Calculated properties

With r2SCAN+rVV10, we obtain for CeK2SrTe4 (P2/m) a hole mass along the b-axis of 0.63 mₑ, a hole effective mass at 10° from the a* axis of 1.3 mₑ and a m* of holes at 10° from the c-axis of 4.0 mₑ.

Calculations on Cu3Li2O14Se4 (C2/c) with r2SCAN meta-GGA yield a hole effective mass along the c axis of 1.3 mₑ and a hole mass along the b-axis of 14 mₑ.

With r2SCAN+rVV10, we obtain for K2NdSe4Tb (P2/m) a m*h,a of 0.53 mₑ, a hole mass along the b-axis of 0.54 mₑ and a hole effective mass mh* normal to the (001) plane of 2.8 mₑ.

With r2SCAN+rVV10, we obtain for C16H16N2O4Zn (P2/c) a hole effective mass along the c axis of 19 mₑ.

Calculations on MnPaS2Te (P2_1/m) with r2SCAN meta-GGA yield a hole mass along the b-axis of 1.9 mₑ and a hole effective mass along the c axis of 2.1 mₑ.

With r2SCAN+rVV10, we obtain for CdHgTe2 (Pbcn) a hole mass along the b-axis of 0.77 mₑ, a m*h,a of 0.82 mₑ and a hole effective mass along the c axis of 1.2 mₑ.

Calculations on Bi2Cl8Hg3S2 (C2/m) with r2SCAN+rVV10 yield a hole effective mass at 15° from the a* axis of 1.2 mₑ, a hole mass along the b-axis of 3.4 mₑ and a m* of holes at 15° from the c-axis of 5.0 mₑ.

With r2SCAN+rVV10, we obtain for As2CaMgSn (Cmc2_1) a hole mass along the b-axis of 0.42 mₑ, a m*h,a of 0.78 mₑ and a hole effective mass along the c axis of 1.1 mₑ.

With r2SCAN meta-GGA, we obtain for Ho2Ti2O5S2 (I4/mmm) a hole effective mass in the ab plane of 0.52 mₑ.

Calculations on strontium orthotellurate (Sr3TeO6) (P-1) with r2SCAN meta-GGA yield a hole effective mass at 20 degrees from the crystallographic a direction of 16 mₑ, a hole mass mh at 21° off the b-axis of 24 mₑ and a hole effective mass at 7 degrees from the direction perpendicular to the ab plane of 29 mₑ.

Calculations on orthorhombic copper niobate with r2SCAN meta-GGA yield a hole effective mass along the c axis of 7.1 mₑ, a m*h,a of 10 mₑ and a hole mass along the b-axis of 32 mₑ.

With r2SCAN+rVV10, we obtain for C12H38B4N2O6 (P-1) a m* of holes at 7° from the c-axis of 12 mₑ, an effective mass of holes at an angle of 7° to [1−10] of 15 mₑ and an effective mass of holes at an angle of 20° to [111] of 31 mₑ.